DFT results

Q: What does PBEsol on r2SCAN+rVV10 geometries give for a free-standing (111) film of 8 cation layers cut from non-polar orthorhombic (Pbcn) Hf0.5Zr0.5O2 (indexed on a 4.9 × 5.7 × 5.2 Å cell, Hf and Zr in alternate planes, bare) (remark: not checked against measurements; it may have no barrier to the lower form; only metastable)?
A: The surface energy σ (mean of both faces) is 1.30 J/m2, the energy difference E − Em (m: bulk monoclinic P21/c phase) is 391.7 meV per cation and the abs(E_vac(top face) − E_vac(bottom face)) is 0.23 eV.

Task: estimate the r2SCAN on r2SCAN+rVV10 geometries result for a free-standing (010) slab of monoclinic (P21/c) HfO2 with 5 cation layers (no adsorbates) (remark: not checked against measurements).
Answer: surface energy σ (mean of both faces) 1.57 J/m2, energy difference E − Em (m: bulk monoclinic P21/c phase) 515.9 meV per cation and abs(E_vac(top face) − E_vac(bottom face)) 0.00 eV

Task: estimate the HSE06 on r2SCAN+rVV10 geometries result for a free-standing 7-cation-layer film of hexagonal P-3m1 La2O3 with (11-20) faces (bare slab, Miller indices for a 3.9 × 3.9 × 6.1 Å cell) (remark: not checked against measurements).
Answer: surface energy σ (mean of both faces) 1.04 J/m2, energy relative to bulk hexagonal (P-3m1) phase 384.3 meV per cation and abs(E_vac(top face) − E_vac(bottom face)) 0.01 eV

Task: estimate the r2SCAN+rVV10 result for a free-standing (001) slab of antipolar orthorhombic (Pbca) ZrO2 with 6 cation layers (bare slab, Miller indices for a 10.1 × 5.3 × 5.1 Å cell) (remark: not checked against measurements; it may have no barrier to the lower form; only metastable).
Answer: surface energy σ (mean of both faces) 2.02 J/m2, energy difference E − Em (m: bulk monoclinic P21/c phase) 578.5 meV per cation, energy relative to the most stable structure found for this film 59 meV per cation and abs(E_vac(top face) − E_vac(bottom face)) 0.00 eV